DFT results

Crystal & Space group & Case & Functional & Result & lab value \\
\hline
LiMgAl₂ & F-43m, No. 216 & - & DFT-r2SCAN & density 2.03 g/cm³; energy above competing phases 98 meV/atom; cohesive energy 2.62 eV/atom; states at Fermi level 0.39 per eV per atom & - \\
NaNbO2 & P-6m2 & - & DFT-r2SCAN & density 5.60 g/cm³; energy above competing phases 14 meV/atom; cohesive energy 5.75 eV/atom & - \\
Hf₉Zr & P-6m2, No. 187 & - & DFT-r2SCAN & density 12.54 g/cm³; energy above competing phases 6 meV/atom; cohesive energy 6.29 eV/atom; states at Fermi level 0.63 per eV per atom & - \\
Lu₃Br₈ & P-3m1, No. 164 & - & r²SCAN+rVV10 & density 5.77 g/cm³; energy above competing phases 75 meV/atom; cohesive energy 4.25 eV/atom; states at Fermi level 0.34 per eV per atom & - \\
Nb3Re3Si2B & P-62m & - & DFT-r2SCAN & density 11.93 g/cm³; energy above competing phases -43 meV/atom; cohesive energy 7.01 eV/atom; states at Fermi level 0.41 per eV per atom & - \\
NaCuZnTe₂ & I-4m2, No. 119 & - & r²SCAN+rVV10 & density 5.46 g/cm³; energy above competing phases 94 meV/atom; cohesive energy 2.87 eV/atom & - \\
RbLiCoH₅ & Pmmm, No. 47 & - & DFT-r2SCAN & density 2.51 g/cm³; cohesive energy 2.53 eV/atom & - \\
Pt₂InSe₃ & P-3m1, No. 164 & - & r²SCAN+rVV10 & density 9.73 g/cm³; energy above competing phases 8 meV/atom; cohesive energy 4.34 eV/atom; states at Fermi level 0.26 per eV per atom & - \\
LiNi3O4 & C2/m & - & r²SCAN+U & density 5.81 g/cm³; energy above competing phases 5 meV/atom & - \\
chromium diphosphide & Pnnm, No. 58 & - & DFT-r2SCAN & density 4.17 g/cm³; energy above competing phases 11 meV/atom; cohesive energy 3.84 eV/atom & - \\
Chevrel-phase HgMo₆S₈ & - & - & DFT-r2SCAN & density 6.11 g/cm³; energy above competing phases 37 meV/atom; cohesive energy 4.60 eV/atom; states at Fermi level 0.55 per eV per atom & - \\
calcium silicon nitride & Cc, No. 9 & - & r²SCAN+rVV10 & density 3.30 g/cm³; energy above competing phases 7 meV/atom; cohesive energy 5.65 eV/atom & - \\
BiPoBr & R-3m & - & rev-vdW-DF2 & density 7.55 g/cm³ & - \\
Li₆Zr₄S₁₁ & C2/m, No. 12 & - & DFT-r2SCAN & density 3.18 g/cm³; energy above competing phases 20 meV/atom; cohesive energy 4.80 eV/atom & - \\
Sr₄Se₃S & R-3m, No. 166 & - & r²SCAN+rVV10 & density 4.35 g/cm³; energy above competing phases 4 meV/atom; cohesive energy 4.78 eV/atom & - \\
LiCe2N3 & Immm & - & r²SCAN+rVV10 & density 6.87 g/cm³; energy above competing phases 74 meV/atom; cohesive energy 5.48 eV/atom & - \\
MgMn₂As₂ & P-3m1, No. 164 & - & r²SCAN+rVV10 & density 4.90 g/cm³; cohesive energy 3.52 eV/atom & - \\
LiCaFeSb₂ & P2₁/c, No. 14 & - & DFT-r2SCAN & density 4.54 g/cm³; energy above competing phases 111 meV/atom; cohesive energy 3.24 eV/atom & - \\
RbBa₂Si₂Cl & Cmmm, No. 65 & - & DFT-PBEsol & density 3.81 g/cm³; states at Fermi level 0.17 per eV per atom & - \\
LiAgCl₂ & P4/mmm, No. 123 & - & DFT-r2SCAN & density 3.87 g/cm³; energy above competing phases 37 meV/atom; cohesive energy 3.08 eV/atom & - \\
LuAgZnS₃ & R3m, No. 160 & - & DFT-r2SCAN & density 5.51 g/cm³; energy above competing phases 20 meV/atom; cohesive energy 4.24 eV/atom & - \\
cesium metaarsenite & Ama2, No. 40 & - & DFT-r2SCAN & density 3.76 g/cm³ & - \\
barium cyanamide & R-3m, No. 166 & - & r²SCAN+rVV10 & density 3.65 g/cm³; energy above competing phases 41 meV/atom; cohesive energy 5.83 eV/atom & BaCN2 (orthorhombic, Pn21a or Pnma): density = 3.11 g/cm³ (single crystal, X-ray density, X-ray diffraction) \\
Hg3GeF6 & C2/m & - & rev-vdW-DF2 & density 7.10 g/cm³; energy above competing phases 22 meV/atom & - \\
LiYTe₂ & P-3m1, No. 164 & - & DFT-r2SCAN & density 5.05 g/cm³; energy above competing phases -28 meV/atom; cohesive energy 4.10 eV/atom & - \\
WOCl3 & Imm2 & no spin & DFT-r2SCAN & density 4.23 g/cm³; cohesive energy 4.38 eV/atom & - \\
AgSn4Te4I & I4/m & - & r²SCAN+rVV10 & density 6.48 g/cm³; energy above competing phases 34 meV/atom; cohesive energy 3.11 eV/atom & - \\
lithium chloride & P4₂/mnm, No. 136 & - & DFT-r2SCAN & density 1.65 g/cm³; energy above competing phases 13 meV/atom; cohesive energy 3.50 eV/atom & LiCl (Fm-3m): cohesive energy = 164.8 kcal/mol; LiCl (rock salt, Fm-3m): density = 2.074 g/cm³ (300 K, X-ray density) \\
MgHfNb2N4 & P-3m1 & - & DFT-r2SCAN & density 8.57 g/cm³; cohesive energy 6.50 eV/atom; states at Fermi level 0.03 per eV per atom & - \\
thallium(I) molybdate & C2, No. 5 & - & DFT-r2SCAN & density 6.91 g/cm³; energy above competing phases -85 meV/atom; cohesive energy 4.70 eV/atom & - \\
H₂SeO₄ & P-4, No. 81 & - & r²SCAN+rVV10 & density 2.95 g/cm³; energy above competing phases 59 meV/atom; cohesive energy 3.42 eV/atom & H2SeO4 (P212121): density = 2.95 g/cm³ (given as specific gravity) \\
LuYSb₂ & R-3m, No. 166 & - & DFT-r2SCAN & density 7.27 g/cm³; energy above competing phases 1 meV/atom; cohesive energy 4.69 eV/atom; states at Fermi level 0.11 per eV per atom & - \\